Computed values

Calculations on Ag5 Ga2 Sr2 (P4/mmm, tetragonal) with r²SCAN yield an imaginary part of the dielectric constant due to interband transitions at 3 eV of 6.9 and an imaginary part of the dielectric constant due to interband transitions at 5 eV of 3.6.